First-principles data

formula & space group & system & experimental value & functional & remark & result \\
\hline
AlGe & P-1 & - & - & WC & - & electronic density of states near the Fermi level (within about 0.2 eV) 0.054 states/eV per atom \\
ordered Si$_{0.75}$Ge$_{0.25}$TeI & P1 & - & - & DFT (LDA) & doubtful: it includes the strain energy of another functional's geometry & mixing energy relative to SiTeI and GeTeI in the C2/m structure 1.849 meV atom⁻¹ \\
KAgBiCl$_6$ & C2 & - & - & DFT (r2SCAN) & doubtful: the average over energy may be far from the value at the Fermi level itself, and can even change the other way & electronic density of states near the Fermi level (within about 0.2 eV) 0.604 states/eV per atom \\
stannite Cu$_2$CdSnSe$_4$ & - & uniaxial [001] strain of +1.5% & - & PET-MAD-S 1.6 (machine-learned potential) & - & strain energy per atom 0.621 meV atom⁻¹; longitudinal stress in uniaxial tension (+) or compression (−) 0.530 GPa \\
MgSO$_4$ & I-4 & - & MgSO4 (orthorhombic): formation enthalpy = -1284.9 kJ/mol (298 K) & RPA@r2SCAN & - & formation energy -2.07 eV atom⁻¹ \\
Cu$_3$Ir$_4$Sn$_2$ & P-3m1 & lattice parameters set to Cu$_3$Ir$_4$Ge$_2$ values & - & HISS & - & electronic density of states near the Fermi level (within about 0.2 eV) 0.341 states/eV per atom \\
InAsS$_4$ & I-4 & - & - & TASK & - & reciprocal of the direction-averaged inverse hole effective mass 1.034 m_0 \\
B$_4$As$_3$P & P-43m & - & - & hybrid DFT (HSE06) & doubtful: it includes the strain energy of another functional's geometry & mixing energy relative to BP and BAs in the F-43m structure 11.55 meV atom⁻¹ \\
Cd3HgSb4As2P2 & Cm & - & - & AM05 & - & electronic density of states near the Fermi level (within about 0.4 eV) 0.377 states/eV per atom \\
α-Ge$_3$N$_4$ & - & uniaxial [11-20] strain of -2.4% & - & MACE-MPA-0+D3(BJ) (machine-learned potential) & - & strain energy per atom 4.580 meV atom⁻¹; longitudinal stress in uniaxial tension (+) or compression (−) -4.824 GPa \\
ordered Rb$_{0.5}$K$_{0.5}$Sr$_{0.75}$Ca$_{0.25}$Sb & Fmm2 & - & - & DFT (r2SCAN) & - & cell volume per atom 44.1 A^3/atom \\
Li$_2$TlPBr$_6$ & R-3 & - & - & PET-OMat-S (machine-learned potential) & - & lowest optical phonon frequency at Γ (imaginary shown as negative) 22.15 cm^-1 \\